First-principles data

Compound & Symmetry & Functional & Remark & Heat of formation [eV atom⁻¹] & measured \\
\hline
tetragonal IrRhGe$_{4}$ & I4$_{1}$/amd & r2SCAN & - & -0.2 & - \\
IrCo2NiGa4 & R-3m & PET-OMat-S (machine-learned potential) & - & -0.3 & - \\
Al3InO6 & Cm & PBEsol & - & -2.7 & - \\
monoclinic InGa$_{2}$AlSe$_{6}$ & C2/c & rSCAN & doubtful: it includes the strain energy of another functional's geometry & -0.7 & - \\
zinc blende InP & - & LDA & doubtful: it includes the strain energy of another functional's geometry & -0.2 & formation enthalpy = -85 kJ/mol, or -0.44 eV/atom (cubic) \\
orthorhombic Cd$_{3}$ZnTe$_{4}$ & Pmc2$_{1}$ & PET-OMAD-S (machine-learned potential) & - & -0.4 & - \\
monoclinic Mg$_{6}$TlIn$_{3}$Ga$_{6}$ & C2 & r2SCAN & doubtful: it includes the strain energy of another functional's geometry & 0.0 & - \\
Ti7Cu3Al4 & P4mm & r2SCAN & - & -0.3 & - \\
tetragonal BaPtSi$_{3}$ & I4mm & r2SCAN+SOC & doubtful: it includes the strain energy of another functional's geometry & -0.6 & - \\
hexagonal YScIr & P$\bar{6}$2m & MACE-MPA-0 (machine-learned potential) & - & -0.8 & - \\
tetragonal Cs$_{2}$NiCl$_{5}$ & I4mm & r2SCAN+rVV10 & doubtful: it includes the strain energy of another functional's geometry & -1.6 & - \\
orthorhombic Mo$_{2}$S$_{2}$TeSe & Imm2 & PET-MAD-S 1.6 (machine-learned potential) & - & -0.7 & - \\
monoclinic Cd$_{5}$HgS$_{3}$Te$_{3}$ & Cm & PBEsol+D3 & doubtful: it includes the strain energy of another functional's geometry & -0.4 & - \\
Ti3CrRu4 & P4/mmm & PET-OMat-S (machine-learned potential) & - & -0.5 & - \\
orthorhombic TaNb$_{2}$WO$_{8}$ & Imm2 & optB88-vdW & doubtful: it includes the strain energy of another functional's geometry & -2.5 & - \\
tetragonal Lu$_{2}$Pt$_{10}$AsP & I4/mmm & AM05 & doubtful: it includes the strain energy of another functional's geometry & -0.8 & - \\
beta-ZnP$_{2}$ & P2$_{1}$/c & PET-OMat-S (machine-learned potential) & - & -0.3 & ZnP2 (phase not stated): formation enthalpy = -24.3 kcal/mol, or -0.351 eV/atom (298 K) \\
orthorhombic TeSeO$_{4}$ & C222$_{1}$ & MACE-MPA-0 (machine-learned potential) & - & -1.0 & - \\
Y4CTe2 & C2/m & r2SCAN+SOC & doubtful: it includes the strain energy of another functional's geometry & -1.1 & - \\
orthorhombic Mg$_{2}$Ag$_{3}$In & Cmmm & r2SCAN+D3(BJ)+SOC & doubtful: it includes the strain energy of another functional's geometry & -0.2 & - \\
hexagonal ScZrIn & P6$_{3}$/mmc & r2SCAN+D3(BJ)-ATM & - & -0.4 & - \\
pseudobrookite-type Sc$_{2}$TiO$_{5}$ & - & HSE06 & - & -3.6 & - \\
Ag3Al & P-6m2 & PET-OMat-S (machine-learned potential) & - & 0.0 & - \\
tetragonal Cd$_{4}$HgO$_{5}$ & I4/m & HSE06 & doubtful: it includes the strain energy of another functional's geometry & -0.9 & - \\